- low-density a-InGaZnO4 model with ρ = 5.53 g·cm⁻³, O atom (bonded to 1 In, 1 Ga and 1 Zn; 2.84 Å from the defect) at an O vacancy holding one H (charge +1; as H on metal; the missing O was bonded to 3 In and 1 Ga; nearest metals Ga at 1.9 Å, In at 2.5 Å, In at 2.5 Å, In at 2.6 Å and Ga at 3.3 Å): HSE06 on r2SCAN geometries (remark: such values missed their lab check; a learned potential made the glass) quadrupole coupling C_Q of ¹⁷O 5.37 MHz
- a-InGaZnO (In:Ga:Zn = 2:1:1), O atom (bonded to 2 In and 2 Ga at 1.85 to 2.43 Å), defect-free, melt-quenched sample 7: DFT-r2SCAN (remark: such values missed their lab check; a learned potential made the glass) quadrupole coupling C_Q of ¹⁷O -3.32 MHz, field-gradient asymmetry η 0.22
- a-InGaZnO (In:Ga:Zn = 2:1:3), O atom (bonded to 4 In; 3.26 Å from the defect) at interstitial H (charge -1; as H on metal; nearest metals Zn at 1.7 Å, In at 2.0 Å, Zn at 3.0 Å, In at 3.0 Å and Zn at 3.5 Å): DFT-r2SCAN (remark: such values missed their lab check; a learned potential made the glass; usually not the lowest form at this charge; the sign means little, as η is near 1) quadrupole coupling C_Q of ¹⁷O -1.40 MHz, field-gradient asymmetry η 0.96